Computed values

| compound | symmetry | theory | shear modulus [GPa] | Young's modulus [GPa] | Poisson ratio | density [g/cm³] | hydrostatic bulk modulus [GPa] | universal anisotropy index |
|---|---|---|---|---|---|---|---|---|
| tetragonal PdTeI | P4_2/mmc | r2SCAN+rVV10 | 17.8 | 44.9 | 0.26 | 6.81 | 31.2 | 0.62 |
| monoclinic Lu2ZnO4 | C2/m | r2SCAN | 64.0 | 166 | 0.30 | 8.57 | 132 | 0.78 |
| CuIn4SnS8 | R3m | r2SCAN | 24.9 | 67.0 | 0.34 | 4.76 | 71.5 | 1.1 |
| tetragonal Pd4Ag5 | I4/mmm | r2SCAN | 43.7 | 118 | 0.35 | 11 | 136 | 1.2 |
| tetragonal Y8SnGe5 | I-4 | r2SCAN | 43.9 | 109 | 0.24 | 5.57 | 69.4 | 0.32 |
| tetragonal Ti2CoIr9 | P4/mmm | r2SCAN | 180 | 455 | 0.26 | 18.6 | 320 | 0.64 |
| tetragonal YNbSn | P4/nmm | r2SCAN | 30.1 | 81.8 | 0.36 | 6.93 | 95.4 | 21 |
| trigonal Hf2ZrC3 | P-3m1 | r2SCAN | 187 | 445 | 0.19 | 10.6 | 240 | 0.01 |
| tetragonal SrPdGa6 | P4/mmm | r2SCAN | 30.5 | 80.3 | 0.31 | 6.56 | 71.7 | 0.15 |
| orthorhombic URuB4 | Cmmm | r2SCAN | 189 | 448 | 0.19 | 10.4 | 236 | 0.14 |
| cubic Pt2Ga2O7 | Fd-3m | r2SCAN | 102 | 265 | 0.30 | 9.44 | 225 | 0.86 |
| ScHf4Se8 | R-3m | r2SCAN | 40.5 | 98.9 | 0.22 | 7.51 | 57.8 | 0.52 |
| hexagonal Y3Pd2PtSn3 | P-62m | r2SCAN | 53.0 | 137 | 0.29 | 8.76 | 108 | 0.19 |
| monoclinic La3Ga4Al7 | C2/m | r2SCAN | 51.6 | 126 | 0.22 | 5.11 | 73.8 | 0.31 |
| tetragonal LaZrRh | P4/nmm | r2SCAN | 21.4 | 59.4 | 0.39 | 7.46 | 87.4 | 1.0 |
| trigonal Ir2Pt | P-3m1 | r2SCAN | 164 | 423 | 0.29 | 22 | 336 | 0.20 |